| Formula | Space group | Method | Result |
|---|---|---|---|
| Y₃NiSn₇ | Amm2, No. 38 | r²SCAN | volume per atom 24.5 Å³ per atom |
| RaCaGe | P4/nmm, No. 129 | r2SCAN shifted to the HSE06 gap | real part of the refractive index at 589 nm with the electric field perpendicular to c 4.38; index of refraction for c-polarized light (589 nm) 5.00 |